DFT results

formula; space group; theory; remark; formation energy [eV per atom]
hexagonal CsNbCl3; P63/mmc; PBEsol; -; -1.48
La4PTe2S; P2/m; BEEF-vdW; doubtful: it includes the strain energy of another functional's geometry; -1.79